cesium chromium trichloride [No. 221] / r2SCAN+rVV10 / density 3.86 g/cm³ / energy above competing phases -10 meV/atom / cohesive energy 3.58 eV/atom / states at Fermi level 0.18 per eV per atom